DFT results

formula; symmetry; theory; remark; calculated Eg^SOC [eV]
LaRhTe; P6₃/mmc; HSE06; -; 0.00
LaCoIrSn2; P4/nmm; r2SCAN; -; 0.00
Sc3HfSn2C2; P3m1; r2SCAN; -; 0.00
Sr2Cu4Sn3Ge; P-4m2; r2SCAN; -; 0.00
TaMnRu₂; Fm3̄m; r2SCAN; -; 0.00
Np2CmO6; P-3m1; r2SCAN; -; 0.00
YFeSb₂; P4/nmm; r2SCAN; -; 0.00
ScPt2Si2; C2/m; r2SCAN; -; 0.00
PaRu₃Ga₂; P3̄m1; r2SCAN; -; 0.00
SrHfBi₂; R3̄m; r2SCAN+rVV10; -; 0.00
Mn₂PdTe₆; P3̄1m; r2SCAN+rVV10; -; 0.00
K₄Pr₃NpS₈; R3̄m; r2SCAN+rVV10; 4f levels left out; 0.70
La6Bi3SbAs2; C2/m; r2SCAN+rVV10; -; 0.00
RbV2WO8; C2/m; r2SCAN+U; -; 0.00
Tl2TeBr; Cmcm; HSE06; -; 0.00
AgBiMgTe₃; P2₁/m; r2SCAN+rVV10; -; 0.00
Ba₄AlSn₃; Pmm2; r2SCAN; -; 0.00
Ti₂SnS₄; C2/m; HSE06; -; 0.00
Ta₂CoP; P2₁/m; r2SCAN; -; 0.00
MnSn2S4; Imma; r2SCAN; -; 0.00
GaHfTa2N2; P63/mmc; HSE06; -; 0.00
AcAg₂F₆; C2/m; r2SCAN; -; 0.00
Pt₂CdGe; Pmmn; r2SCAN; -; 0.00
Ag₄Au₂Bi₃; C2/m; r2SCAN; -; 0.00